formula; system; theory; remark; E_b (positive if bound) vs. interstitial H 4.7 Å into amorphous InGaZnO4, E_F at the conduction band minimum of amorphous InGaZnO4 [eV]
nitrogen on the oxygen site with added hydrogen near the interface of a-Al2O3 on a-InGaZnO4; z = 6.6 Å into amorphous InGaZnO4, with z = 0 at interface 2; DFT (r2SCAN); "one site in one model; includes a wider rearrangement of the stack; the passivant doesn't stay bonded at the defect; not checked against measurements"; 0.11